Calculated properties

| formula | symmetry | system | theory | remark | result |
|---|---|---|---|---|---|
| CdHg3MgTe5 | R3m | - | HSE | - | lattice parameter a 4.632 angstrom; c-axis lattice parameter 56.54 angstrom; density 6.525 g/cm³; mean distance to the closest neighbouring atom 2.828 angstrom; min. Hg–1NN distance 2.837 angstrom; maximum distance from Hg to its first-shell neighbors 2.847 angstrom |
| Cu3SbTe4 | I-42m | - | r²SCAN | - | calculated bandgap energy 0.0 eV |
| R-phase TiNi | P-3 | +1.12% shear strain between [0001] and [1-100] | r²SCAN | - | mean density of states in a window of roughly ±0.4 eV centred on EF 1.079 states/eV per atom; energy relative to the unstrained structure 0.233 meV/atom; stress in shear 0.507 GPa |
| MnWCaP2 | I-4m2 | - | PET-OMat-S (machine-learned potential) | doubtful: it relaxed to a cell whose proportions differ from the given one's by over 8% | elastic stiffness coefficient c44 29.16 GPa; Poisson's ratio from the Hill-averaged bulk and shear moduli 0.337 |
| In7P5As2 | I-4m2 | +3% biaxial strain in the (100) plane | GGA-PBEsol | - | cell volume per atom 27 Å3/atom |
| Li2ZnGeS4 | Aem2 | - | GGA-PBEsol | - | energy relative to the I-4 ordering 9.362 meV/atom |
| Cu2CaBaAs2 | P-3m1 | - | PET-OMAD-S (machine-learned potential) | - | enthalpy of formation -0.8 eV/atom |
| AlAg2BaSe4 | I-42m | - | LDA | - | mean density of states in a window of roughly ±0.2 eV centred on EF 0.386 states/eV per atom |
| CsAsCl6 | F-43m | - | GGA-PBEsol | - | bulk modulus B0 5 GPa |
| Sn2Be2P3Sb | C2 | - | QSGW | - | calculated min. direct gap 1.166 eV |
| cubic perovskite SnSrO3 | - | +1.5% biaxial strain in the (111) plane | GGA-PBEsol | - | orientationally averaged effective hole mass (harmonic average) 1.002 m_0; energy relative to the unstrained structure 5.257 meV/atom; ⟨σ∥⟩ (tension positive) 4.280 GPa |
| BiSnCu | R-3m | - | r²SCAN | - | cell volume per atom 24 Å3/atom |